At the r2SCAN+rVV10 level, SrThBr6 (Pmma, #51) shows an elastic constant (C44) of 9.1 GPa, an elastic constant (C55) of 6.4 GPa and an elastic constant (C66) of 23.8 GPa. According to DFT (r2SCAN), Nb2V5W4 (P-1, #2) has an elastic constant (C11) of 317 GPa, an elastic constant (C12) of 189 GPa, an elastic constant (C13) of 190 GPa, an elastic constant (C22) of 300 GPa, an elastic constant (C23) of 190 GPa and an elastic constant (C33) of 303 GPa. According to r2SCAN+rVV10, BaAu2GeSe2S2 (C2, #5) has an elastic constant (C11) of 54.1 GPa, an elastic constant (C12) of 29.7 GPa, an elastic constant (C13) of 30.5 GPa, an elastic constant (C22) of 38.8 GPa, an elastic constant (C23) of 32.2 GPa and an elastic constant (C33) of 62.4 GPa. At the DFT (r2SCAN) level, Mg6IrBi2 (P-62m, #189) shows an elastic constant (C11) of 64.2 GPa, an elastic constant (C12) of 33.7 GPa, an elastic constant (C13) of 49.2 GPa, an elastic constant (C33) of 55.3 GPa and an elastic constant (C44) of 13.7 GPa. According to DFT (r2SCAN), SrNiGe3 (I4mm) has an elastic constant (C11) of 133 GPa, an elastic constant (C12) of 59.3 GPa, an elastic constant (C13) of 55.5 GPa, an elastic constant (C33) of 144 GPa, an elastic constant (C44) of 50.7 GPa and an elastic constant (C66) of 47.3 GPa. At the DFT (r2SCAN) level, GdPtGe2 (Immm, #71) shows an elastic constant (C44) of 72.9 GPa, an elastic constant (C55) of 43.1 GPa and an elastic constant (C66) of 60.0 GPa. According to DFT (r2SCAN), Ca3AlN3 (P21/c, #14) has an elastic constant (C11) of 184 GPa, an elastic constant (C12) of 55.8 GPa, an elastic constant (C13) of 84.2 GPa, an elastic constant (C22) of 178 GPa, an elastic constant (C23) of 58.9 GPa and an elastic constant (C33) of 167 GPa. At the DFT (r2SCAN) level, Hf2ZnP (P21/m, #11) shows an elastic constant (C46) of 30.2 GPa. At the r2SCAN+U level, Ca4NiO6 (R-3c) shows an elastic constant (C11) of 211 GPa, an elastic constant (C12) of 81.5 GPa, an elastic constant (C13) of 69.2 GPa, an elastic constant (C33) of 267 GPa, an elastic constant (C44) of 72.2 GPa and an elastic constant (C14) of 7.7 GPa. According to DFT (r2SCAN), TiPdAu4 (C2/m) has an elastic constant (C46) of -15.4 GPa. At the DFT (r2SCAN) level, Sr2InSn2 (C2/m) shows an elastic constant (C11) of 53.9 GPa, an elastic constant (C12) of 30.3 GPa, an elastic constant (C13) of 16.9 GPa, an elastic constant (C22) of 62.2 GPa, an elastic constant (C23) of 24.5 GPa and an elastic constant (C33) of 74.5 GPa. According to r2SCAN+rVV10, ReCO4N3H6 (P-1, #2) has an elastic constant (C24) of -1.8 GPa, an elastic constant (C25) of 2.0 GPa, an elastic constant (C26) of 5.1 GPa, an elastic constant (C34) of 9.2 GPa, an elastic constant (C35) of -0.2 GPa and an elastic constant (C36) of 3.8 GPa. According to r2SCAN+rVV10, Cs2PaSeI5 (I4mm, #107) has an elastic constant (C11) of 25.5 GPa, an elastic constant (C12) of 7.5 GPa, an elastic constant (C13) of 9.9 GPa, an elastic constant (C33) of 18.8 GPa, an elastic constant (C44) of 8.6 GPa and an elastic constant (C66) of 4.0 GPa. According to r2SCAN+rVV10, MgCdTeSe (Cc, #9) has an elastic constant (C46) of 0.0 GPa. At the DFT (r2SCAN) level, La4Mg7Ge6 (C2/m, #12) shows an elastic constant (C44) of 48.1 GPa, an elastic constant (C55) of 39.4 GPa, an elastic constant (C66) of 52.1 GPa, an elastic constant (C15) of 11.0 GPa, an elastic constant (C25) of -5.7 GPa and an elastic constant (C35) of 0.5 GPa. According to DFT (r2SCAN), TiMn5Co6 (Immm, #71) has an elastic constant (C11) of 347 GPa, an elastic constant (C12) of 140 GPa, an elastic constant (C13) of 97.1 GPa, an elastic constant (C22) of 305 GPa, an elastic constant (C23) of 138 GPa and an elastic constant (C33) of 344 GPa.